YCrMoN$_{4}$ in Pmmn, #59 was studied in r²SCAN, where its max. atomic moment equals 1.11 Bohr magnetons, its μ_0M_s equals 0.00 T and its magnitude of the spin polarization at the Fermi level equals 0.00 %.
Within r²SCAN, MnCo2Ga4 in R-3m is found to have a max. atomic moment of 3.29 Bohr magnetons, a μ_0M_s of 0.00 T, a magnitude of the spin polarization at the Fermi level of 0.00 % and an energy gain of the FM state over the most stable alternative spin configuration of -22 meV per magnetic atom.
Mn2PdBi2 in I4/mmm was studied in r2SCAN+rVV10, where its max. atomic moment equals 3.99 Bohr magnetons, its μ_0M_s equals 0.00 T, its magnitude of the spin polarization at the Fermi level equals 0.00 % and its energy gain of the FM state over the most stable alternative spin configuration equals -59 meV per magnetic atom.
MnCo$_{3}$Al$_{2}$ in P4/mmm, #123 was studied in r²SCAN, where its max. atomic moment equals 3.17 Bohr magnetons, its μ_0M_s equals 0.00 T, its magnitude of the spin polarization at the Fermi level equals 0.00 % and its energy gain of the FM state over the most stable alternative spin configuration equals -5 meV per magnetic atom.
Within HSE, Y$_{2}$Mn$_{2}$O$_{5}$ in Pnnm, #58 is found to have a max. atomic moment of 4.08 Bohr magnetons, a μ_0M_s of 0.00 T and an energy gain of the FM state over the most stable alternative spin configuration of -60 meV per magnetic atom.
Within HSE, SrVO$_{3}$ in P4mm, #99 is found to have a max. atomic moment of 0.71 Bohr magnetons and a μ_0M_s of 0.00 T.
Within r2SCAN+rVV10, La2Ni2Se5 in P21/m is found to have a max. atomic moment of 1.15 Bohr magnetons, a μ_0M_s of 0.00 T and a magnitude of the spin polarization at the Fermi level of 0.00 %.
BaYNiO$_{4}$ in P4/mmm, #123 was studied in r2SCAN+U, where its max. atomic moment equals 0.83 Bohr magnetons, its μ_0M_s equals 0.00 T and its energy gain of the FM state over the most stable alternative spin configuration equals -1 meV per magnetic atom.
Within r2SCAN+U, Mn7O8(PO4) in I41/acd is found to have a max. atomic moment of 4.29 Bohr magnetons, a μ_0M_s of 1.63 T, a magnitude of the spin polarization at the Fermi level of 100 % and an energy gain of the FM state over the most stable alternative spin configuration of 15 meV per magnetic atom.
Ti2NbMo in F-43m was studied in r²SCAN, where its max. atomic moment equals 1.01 Bohr magnetons, its μ_0M_s equals 0.39 T, its magnitude of the spin polarization at the Fermi level equals 31 % and its energy gain of the FM state over the most stable alternative spin configuration equals 47.7 meV per magnetic atom.
La$_{5}$Cr$_{5}$O$_{14}$ in C2/c, #15 was studied in HSE, where its max. atomic moment equals 2.67 Bohr magnetons, its μ_0M_s equals 0.00 T and its energy gain of the FM state over the most stable alternative spin configuration equals -149 meV per magnetic atom.
Fe3TaSe5 in P-1 was studied in r2SCAN+rVV10, where its max. atomic moment equals 3.11 Bohr magnetons, its μ_0M_s equals 0.00 T, its magnitude of the spin polarization at the Fermi level equals 0.00 % and its energy gain of the FM state over the most stable alternative spin configuration equals -176 meV per magnetic atom.
BaNi(SeO$_{3}$)$_{2}$ in R$\bar{3}$, #148 was studied in r2SCAN+U, where its max. atomic moment equals 1.72 Bohr magnetons, its μ_0M_s equals 0.00 T and its energy gain of the FM state over the most stable alternative spin configuration equals -5 meV per magnetic atom.
Cr$_{2}$V$_{2}$O$_{2}$(BO$_{4}$)(PO$_{4}$) in C2, #5 was studied in r2SCANh, where its max. atomic moment equals 2.33 Bohr magnetons, its μ_0M_s equals 0.00 T and its energy gain of the FM state over the most stable alternative spin configuration equals -212 meV per magnetic atom.
Ti$_{2}$NbO$_{5}$ in Pca2$_{1}$, #29 was studied in r2SCAN+U (remark: the magnetic order is undecided), where its max. atomic moment equals 0.64 Bohr magnetons, its μ_0M_s equals 0.13 T and its energy gain of the FM state over the most stable alternative spin configuration equals 0.4 meV per magnetic atom.
LaTi$_{15}$O$_{24}$ in R$\bar{3}$, #148 was studied in r2SCAN+U (remark: the magnetic order is undecided), where its max. atomic moment equals 0.71 Bohr magnetons, its μ_0M_s equals 0.38 T and its energy gain of the FM state over the most stable alternative spin configuration equals 0.0 meV per magnetic atom.
Within r²SCAN, Ti$_{3}$Sn in Pm$\bar{3}$n, #223 is found to have a max. atomic moment of 0.84 Bohr magnetons, a μ_0M_s of 0.56 T, a magnitude of the spin polarization at the Fermi level of 2 % and an energy gain of the FM state over the most stable alternative spin configuration of 19 meV per magnetic atom.
ZrFe$_{2}$Co$_{2}$Si$_{2}$ in Pnnm, #58 was studied in r²SCAN, where its max. atomic moment equals 2.64 Bohr magnetons, its μ_0M_s equals 0.99 T, its magnitude of the spin polarization at the Fermi level equals 15 % and its energy gain of the FM state over the most stable alternative spin configuration equals 83 meV per magnetic atom.
CrFe$_{2}$P$_{3}$ in Pnma, #62 was studied in r²SCAN, where its max. atomic moment equals 1.89 Bohr magnetons, its μ_0M_s equals 0.00 T, its magnitude of the spin polarization at the Fermi level equals 0.00 % and its energy gain of the FM state over the most stable alternative spin configuration equals -28 meV per magnetic atom.
Within r²SCAN, YMnAl4 in F-43m is found to have a max. atomic moment of 4.09 Bohr magnetons, a μ_0M_s of 0.00 T, a magnitude of the spin polarization at the Fermi level of 0.00 % and an energy gain of the FM state over the most stable alternative spin configuration of -139 meV per magnetic atom.
Ge$_{2}$Te in P3m1, #156 was studied in r2SCAN+rVV10 (remark: the magnetic order is undecided), where its max. atomic moment equals 0.07 Bohr magnetons, its μ_0M_s equals 0.00 T and its magnitude of the spin polarization at the Fermi level equals 5 %.
LiNiO$_{2}$ (lithium nickel oxide) in C2/c, #15 was studied in r2SCAN+U, where its max. atomic moment equals 1.00 Bohr magnetons, its μ_0M_s equals 0.00 T and its energy gain of the FM state over the most stable alternative spin configuration equals -5 meV per magnetic atom.
Within r²SCAN, CaFe2O4 in P1 is found to have a max. atomic moment of 3.65 Bohr magnetons and a μ_0M_s of 0.00 T. Measurements on CaFe2O4 (Pnma) find an ordered moment of 4 μB (for Fe, 4.2 K).
CoNi$_{5}$Si$_{3}$ in Amm2, #38 was studied in r²SCAN, where its max. atomic moment equals 1.10 Bohr magnetons, its magnitude of the spin polarization at the Fermi level equals 8 % and its energy gain of the FM state over the most stable alternative spin configuration equals 5 meV per magnetic atom.
CoScVS$_{4}$ in P4$_{1}$22, #91 was studied in r2SCAN+rVV10, where its max. atomic moment equals 2.29 Bohr magnetons and its energy gain of the FM state over the most stable alternative spin configuration equals -92 meV per magnetic atom.
AuVCl$_{6}$ in P$\bar{1}$, #2 was studied in r2SCAN+U+rVV10, where its max. atomic moment equals 1.72 Bohr magnetons, its μ_0M_s equals 0.00 T and its energy gain of the FM state over the most stable alternative spin configuration equals -6 meV per magnetic atom.
V$_{3}$Si$_{2}$O$_{8}$ in Pc, #7 was studied in r2SCAN+U, where its max. atomic moment equals 1.94 Bohr magnetons, its μ_0M_s equals 0.00 T and its energy gain of the FM state over the most stable alternative spin configuration equals -93 meV per magnetic atom.
Cu$_{2}$NiO$_{3}$ in C2/c, #15 was studied in r2SCAN+U, where its max. atomic moment equals 1.63 Bohr magnetons and its μ_0M_s equals 0.00 T.
Within r²SCAN, BaPbLa2Ni2Ru2O12 in R3 is found to have a max. atomic moment of 1.61 Bohr magnetons, a μ_0M_s of 0.00 T and an energy gain of the FM state over the most stable alternative spin configuration of -26.7 meV per magnetic atom.
Within GGA-PBEsol, FeCuAlGe in F$\bar{4}$3m, #216 is found to have a max. atomic moment of 1.04 Bohr magnetons, a μ_0M_s of 0.00 T, a magnitude of the spin polarization at the Fermi level of 0.00 % and an energy gain of the FM state over the most stable alternative spin configuration of -20 meV per magnetic atom.
Within HSE06+D3, NH$_{4}$CrCl$_{3}$ in Cc, #9 is found to have a max. atomic moment of 3.43 Bohr magnetons, a μ_0M_s of 0.00 T and an energy gain of the FM state over the most stable alternative spin configuration of -16 meV per magnetic atom.
1T-VSe2 in P-3m1 was studied in r2SCAN+rVV10 (remark: the magnetic order is undecided), where its max. atomic moment equals 1.23 Bohr magnetons, its μ_0M_s equals 0.20 T, its magnitude of the spin polarization at the Fermi level equals 83 % and its energy gain of the FM state over the most stable alternative spin configuration equals 3 meV per magnetic atom.